DFT results

Compound	Functional	Remark	Result
melt-quenched amorphous SiBOx (Si:B = 71:29)	r²SCAN	a learned potential made the glass	static dielectric constant ε_0 3.66
melt-quenched amorphous SiAlOx (Si:Al = 65:35)	r²SCAN+rVV10	a learned potential made the glass	gravimetric density 2.412 g/cc; Young's modulus E 83.6 GPa; mean cation coordination number 4.07; average distance between bonded atoms 1.678 Å; formation energy per atom -3.00 eV/atom
melt-quenched amorphous Si-Al-Ca-O-N (cation ratio Si:Al:Ca = 50:36:14, N/(N+O) = 0.3)	r²SCAN	a learned potential made the glass	static dielectric constant ε_0 8.27
melt-quenched amorphous Si-Al-O-N (cation ratio Si:Al = 54:46, N/(N+O) = 0.17)	r²SCAN	a learned potential made the glass	static dielectric constant ε_0 6.97
melt-quenched amorphous Si–N–O–H (33 at.% Si, 17 at.% N, 10 at.% O and 40 at.% H, 2.318 g/cc)	r²SCAN with HSE06's shift	a learned potential made the glass; this method failed a lab check: refractive index	n at 633 nm 2.098
a-Zr–W–Mo (67 at.% Zr, 22 at.% W and 11 at.% Mo)	r²SCAN	a learned potential made the glass	gravimetric density 8.973 g/cc; average number of nearest neighbors per atom 12.5; average distance between bonded atoms 3.102 Å; formation energy per atom 0.179 eV/atom
amorphous Ge5Se51Te44	r²SCAN+rVV10	a learned potential made the glass	gravimetric density 5.044 g/cc; Young's modulus E 16.7 GPa; average number of nearest neighbors per atom 2.19; average distance between bonded atoms 2.576 Å; formation energy per atom 0.0579 eV/atom
melt-quenched amorphous Si-La-O-N (cation ratio Si:La = 78:22, N/(N+O) = 0.16)	r²SCAN+rVV10	a learned potential made the glass	gravimetric density 3.513 g/cc; Young's modulus E 86.8 GPa; mean cation coordination number 4.59; average distance between bonded atoms 1.928 Å; formation energy per atom -2.82 eV/atom
amorphous As5Se95	r²SCAN+rVV10	a learned potential made the glass	gravimetric density 4.213 g/cc; Young's modulus E 11.5 GPa; average number of nearest neighbors per atom 2.04; average distance between bonded atoms 2.365 Å; formation energy per atom 0.0782 eV/atom
amorphous H48B22N22C8 at 2.335 g/cm³	r²SCAN with HSE06's shift	a learned potential made the glass; this method failed a lab check: refractive index	n at 633 nm 2.072
melt-quenched amorphous Si-La-Al-O-N (cation ratio Si:La:Al = 41:30:29, N/(N+O) = 0.2)	r²SCAN	a learned potential made the glass	calculated E_gap (incl. tail states) 3.31 eV
amorphous Co46Fe40P14	r²SCAN	a learned potential made the glass	gravimetric density 7.815 g/cc; average number of nearest neighbors per atom 12.4; average distance between bonded atoms 2.531 Å; formation energy per atom -0.0678 eV/atom
a-Co–Nb–P (71 at.% Co, 12 at.% Nb and 17 at.% P)	r²SCAN	a learned potential made the glass	gravimetric density 8.288 g/cc; average number of nearest neighbors per atom 12.1; average distance between bonded atoms 2.549 Å; formation energy per atom -0.138 eV/atom
melt-quenched amorphous SbSe (atomic ratio Sb:Se = 50:50)	r²SCAN	a learned potential made the glass	static dielectric constant ε_0 27.4
amorphous Fe45B30Co17Ta8	r²SCAN	a learned potential made the glass	gravimetric density 8.669 g/cc; average number of nearest neighbors per atom 11.9; average distance between bonded atoms 2.438 Å; formation energy per atom -0.0532 eV/atom
amorphous Si78Sr12Al10 oxynitride with 72% N	r²SCAN+rVV10	a learned potential made the glass	gravimetric density 3.029 g/cc; Young's modulus E 152 GPa; mean cation coordination number 4.29; average distance between bonded atoms 1.917 Å; formation energy per atom -1.63 eV/atom
melt-quenched amorphous Si-La-Al-O-N (cation ratio Si:La:Al = 67:19:14, N/(N+O) = 0.6)	r²SCAN+rVV10	a learned potential made the glass	gravimetric density 3.818 g/cc; Young's modulus E 148 GPa; mean cation coordination number 4.62; average distance between bonded atoms 1.994 Å; formation energy per atom -1.99 eV/atom
melt-quenched amorphous Si–As–Se (11 at.% Si, 6 at.% As and 83 at.% Se)	r²SCAN+rVV10	a learned potential made the glass	gravimetric density 3.917 g/cc; Young's modulus E 11.9 GPa; average number of nearest neighbors per atom 2.28; average distance between bonded atoms 2.343 Å; formation energy per atom -0.0973 eV/atom
melt-quenched amorphous LaTiOx (La:Ti = 57:43)	r²SCAN	a learned potential made the glass	static dielectric constant ε_0 24.3
melt-quenched amorphous Zr-La-Hf-O-N (cation ratio Zr:La:Hf = 50:27:23, N/(N+O) = 0.1)	r²SCAN+rVV10	a learned potential made the glass	gravimetric density 6.577 g/cc; Young's modulus E 111 GPa; mean cation coordination number 6.40; average distance between bonded atoms 2.240 Å; formation energy per atom -3.50 eV/atom
melt-quenched amorphous AlTaTiOx (Al:Ta:Ti = 40:40:20)	r²SCAN with HSE06's shift	a learned potential made the glass	calculated Tauc optical gap 4.32 eV; n at 633 nm 2.017
melt-quenched amorphous Sn–Sb–Se (15 at.% Sn, 35 at.% Sb and 50 at.% Se)	r²SCAN with HSE06's shift	a learned potential made the glass; this method failed a lab check: Tauc gap, between like materials	calculated Tauc optical gap 0.803 eV
amorphous Si67K17Y16 oxide	r²SCAN+rVV10	a learned potential made the glass	gravimetric density 2.798 g/cc; Young's modulus E 54.7 GPa; mean cation coordination number 4.95; average distance between bonded atoms 2.091 Å; formation energy per atom -3.05 eV/atom
melt-quenched amorphous SiAlBOx (Si:Al:B = 66:23:11)	r²SCAN	a learned potential made the glass	static dielectric constant ε_0 4.45
melt-quenched amorphous Si-La-O-N (cation ratio Si:La = 72:28, N/(N+O) = 0.16)	a learned potential	-	specific mass 3.692 g/cc; atomic density 70.28 atoms/nm³; mean cation coordination number 4.846
melt-quenched amorphous Si–As–Se (37 at.% Si, 6 at.% As and 57 at.% Se)	r²SCAN	a learned potential made the glass	static dielectric constant ε_0 7.43
amorphous W50Ni30P20	r²SCAN	a learned potential made the glass	gravimetric density 14.08 g/cc; average number of nearest neighbors per atom 11.8; average distance between bonded atoms 2.667 Å; formation energy per atom -0.00584 eV/atom
melt-quenched amorphous Si-Y-Al-O-N (cation ratio Si:Y:Al = 68:20:12, N/(N+O) = 0.2)	r²SCAN+rVV10	a learned potential made the glass	gravimetric density 3.234 g/cc; Young's modulus E 114 GPa; mean cation coordination number 4.54; average distance between bonded atoms 1.876 Å; formation energy per atom -2.75 eV/atom
a-Fe–Co–Zr–B (82 at.% Fe, 6 at.% Co, 6 at.% Zr and 6 at.% B)	r²SCAN	a learned potential made the glass	gravimetric density 7.523 g/cc; average number of nearest neighbors per atom 12.4; average distance between bonded atoms 2.593 Å; formation energy per atom 0.0798 eV/atom
melt-quenched amorphous Sb–Se–S (50 at.% Sb, 45 at.% Se and 5 at.% S)	r²SCAN with HSE06's shift	a learned potential made the glass; this method failed a lab check: Tauc gap, between like materials	calculated Tauc optical gap 0.867 eV
melt-quenched amorphous Ga-In-Zn-O (cation ratio Ga:In:Zn = 81:10:9)	r²SCAN+rVV10	a learned potential made the glass	gravimetric density 5.464 g/cc; Young's modulus E 115 GPa; mean cation coordination number 4.68; average distance between bonded atoms 1.930 Å; formation energy per atom -1.95 eV/atom
amorphous Fe49Co31B20	r²SCAN	a learned potential made the glass	gravimetric density 7.710 g/cc; average number of nearest neighbors per atom 12.3; average distance between bonded atoms 2.454 Å; formation energy per atom 0.00833 eV/atom